Simulation summary

- CsInBr3 [Fm-3m], (110) surface, 16.1 Å film: r2SCAN+rVV10 conduction band minimum below the vacuum level 4.3 eV
- Mn3GeC [R-3m]: PBEsol density of states N(E) averaged over approximately EF ± 0.4 eV 0.738 states/eV per atom, spin polarization P close to the Fermi level -26.71 %, highest spin magnetic moment among all atomic sites 0.892 μ_B
- ordered Ba0.5Ca0.5Pb2 [Pnma]: PBEsol V/N 32 Å³/atom
- intermetallic CoIn6 [P4/mmm], In-site Zn (Zn_In) (site 1 of 3), 1 in 24: PET-MAD-S 1.6 (machine-learned potential) substitution energy E_sub 0.2 eV
- ordered Ga0.25Al0.75P0.5Sb0.5 [Cm], P-site Se (Se_P) (next to 2 Al and 2 Ga), 1 in 12: r2SCAN+SOC (remark: doubtful) substitution energy E_sub 0.4 eV
- MgLa2GeO6 [R-3], W substituting for La, 1 in 6: HSE06 (remark: doubtful: it includes the strain energy of another functional's geometry) substitution energy E_sub 8.4 eV
- vanadium selenide V5Se4 [I4/m], vanadium-site Si (Si_V) (12-fold site), 1 in 15: MS1 density of states N(E) averaged over approximately EF ± 0.4 eV 0.517 states/eV per atom
- Zr5Ti3N8 [P2/m], neutral Ti vacancy (site 3 of 3), 32-atom cell: LDA density of states N(E) averaged over approximately EF ± 0.4 eV 0.332 states/eV per atom